revPBE run on BaAlSiH (P3m1, #156), +1% biaxial strain in the (0001) plane finished: electron effective mass = 0.28 electron masses
LDA run on indium aluminum phosphide InAlP2 (R3m, #160), on the lattice of GaAlP2 finished: electron effective mass = 0.32 electron masses
PBEsol run on TiO2 (Fd-3m) finished: electron effective mass = 0.92 electron masses; vs measured: TiO2 (anatase, I41/amd): electron mass 1 m_e (approximate)
PBE run on Y4Sc2InBN8 (Pm, #6) finished: electron effective mass = 0.41 electron masses
r2SCAN run on sodium bismuth oxide Na3BiO4 (I-42m, #121) finished: electron effective mass = 0.53 electron masses
PBE run on Cd5S4Se (R3m, #160), at 4 GPa finished: electron effective mass = 0.11 electron masses
vdW-DF-cx run on SnGeO4 (Pnc2, #30) finished: electron effective mass = 0.19 electron masses
r2SCAN+D3(BJ) run on AlB3P4 (Imm2, #44) finished: electron effective mass = 0.25 electron masses
LDA run on HfGeO4 (hafnium germanate) (Pc, #7) finished: electron effective mass = 0.59 electron masses
PBEsol run on ScGe2TaO6 (Fm-3m), at 4.5 GPa finished: electron effective mass = 0.27 electron masses
revPBE run on CuAlC2O6 (R-3, #148) finished: electron effective mass = 1.21 electron masses
LDA run on Na4Br3Cl (Pm-3m, #221), at 2 GPa finished: electron effective mass = 0.31 electron masses
PBEsol run on silver potassium indium fluoride Ag2KInF6 (Fm-3m, #225) finished: electron effective mass = 0.51 electron masses
LDA run on CdBr2 (cadmium bromide), 2D sheet finished: electron effective mass = 0.35 electron masses
PBEsol run on Mg5HgSTe2Se3 (Cm, #8), +1.2% biaxial strain in the (100) plane finished: electron effective mass = 0.15 electron masses
r2SCAN run on Pb3Zn3STe5 (P3m1, #156) finished: electron effective mass = 0.49 electron masses
PBEsol run on lithium tin oxide Li2Sn2O5 (Ccc2, #37), +1% uniaxial strain along [010] finished: electron effective mass = 0.42 electron masses
PBE+D3(BJ) run on hafnium tin sulfide Hf3SnS8 (P-3m1, #164), +1% biaxial strain in the (0001) plane finished: electron effective mass = 0.54 electron masses
PBEsol run on ZnSiN2 (zinc silicon nitride) (R3m, #160) finished: electron effective mass = 0.23 electron masses
PBE+rVV10L+U run on Na5Cl3Br2 (Immm), on the lattice of Ag5Cl3Br2 finished: electron effective mass = 0.35 electron masses
r2SCAN run on potassium lithium niobium oxide KLiNb2O6 (R3m, #160), +0.8% biaxial strain in the (0001) plane finished: electron effective mass = 1.89 electron masses
r2SCAN run on PbZnSSe (P63mc, #186) finished: electron effective mass = 0.31 electron masses
LAK run on Ga6AlSb7 (Imm2), at 1.5 GPa finished: electron effective mass = 0.03 electron masses
PBE run on Pb2SnTiO6 (Pmm2), +2.25% shear strain between [100] and [001] finished: electron effective mass = 0.82 electron masses